Calculated properties

| crystal | symmetry | case | method | result |
|---|---|---|---|---|
| ordered Pd2AgAl0.5Ga0.5 | Pmmm, no. 47 | (1,1) superlattice | r2SCAN meta-GGA | density 10.13 g/cm³; mean distance to the nearest neighbour 2.649 Å; lattice constant a 2.927 Å; lattice constant b 5.847 Å; lattice constant c 7.069 Å; mean distance from Ga to its 12 nearest neighbours 2.697 Å |
| FeCoNiPt | Pmm2, no. 25 | (1,1) superlattice | DFT (PBEsol) | density 12.85 g/cm³; mean distance to the nearest neighbour 2.552 Å; lattice constant a 3.604 Å; lattice constant b 3.642 Å; lattice constant c 7.259 Å; mean distance from Ni to its 12 nearest neighbours 2.565 Å |